Computed values

electron-induced heterolytic dissociation CH₂FCF₃ → CF₃⁻ + CH₂F⁺ in the gas phase, parent molecule: 1,1,1,2-tetrafluoroethane by B2GP-PLYP-D3(BJ)//ωB97X-D3(BJ) (remark: not checked against measurements) -> thermodynamic energy threshold E_thr at 0 K 11.40 eV
single Al atom on free-standing monolayer 1H-WS₂ with a single W vacancy by r2SCAN+rVV10 (remark: this method missed its lab check) -> −ΔE_ads at the most stable site, relative to the free atom 7.55 eV, ΔE at the most stable site vs. bulk Al -3.82 eV, ΔE_min (ref. adatom on pristine sheet) -6.47 eV
the gas-phase dissociation BH3(CO) → BH2(CO) + H by PBE0-D3(BJ)//ωB97X-D3(BJ) (remark: not checked against measurements) -> BDE at 0 K 3.17 eV
polar orthorhombic (Pca21) Hf0.5Zr0.5O2 with La on 12.5% of the cation sites and compensating vacancies on 3.12% of the O sites, (111) film at 0% biaxial strain, one quasi-random Hf14Zr14La4O62 cell, single domain, axis 1 the long one and 3 along the polarization as counted from fluorite by DFT (r2SCAN) (remark: not checked against measurements) -> piezoelectric coefficient e31 -1.51 C m⁻², piezoelectric coefficient e32 -1.57 C m⁻², piezoelectric coefficient e15 0.01 C m⁻², piezoelectric coefficient e24 0.55 C m⁻²
gas-phase dissociative electron attachment e⁻ + ZrCl2(NMe2)2 → ZrCl2(NMe2) + NMe2⁻ by PBE0-D3(BJ)//ωB97X-D3(BJ) (remark: not checked against measurements) -> thermodynamic energy threshold E_thr at 0 K 3.28 eV
interstitial H near the interface of amorphous ZrO2 on amorphous Al2O3, 1.7 Å into the amorphous Al2O3 from interface 1, bonded to 1 O at charge +1, bonded to 1 Al at charge -1 by hybrid DFT (HSE06) (remark: one site in one model; this method missed its lab check; includes rebonding) -> configuration-coordinate difference ΔQ between the +1 and -1 charge states 13.9 amu^½ Å
amorphous 3:1:2 indium-gallium-zinc oxide, In atom (bonded to 5 O; to 6 O without the defect; 2.51 Å from the defect) at an O vacancy holding one H (charge +1; as H on metal; the missing O was bonded to 1 In, 1 Ga and 2 Zn; nearest metals Zn at 2.0 Å, Zn at 2.0 Å, In at 2.5 Å, Ga at 2.9 Å and Ga at 3.2 Å) by HSE06 on r2SCAN geometries (remark: such values missed their lab check, which had only other elements; a learned potential made the glass) -> ¹¹⁵In C_Q 235 MHz
amorphous 1:1:4 indium-gallium-zinc oxide, Zn atom (bonded to 4 O at 1.89 to 2.05 Å), quenched structure 2, no defects by DFT (r2SCAN) (remark: such values missed their lab check; a learned potential made the glass) -> ⁶⁷Zn NQCC (C_Q) -22.0 MHz, asymmetry parameter of the nuclear quadrupole interaction 0.24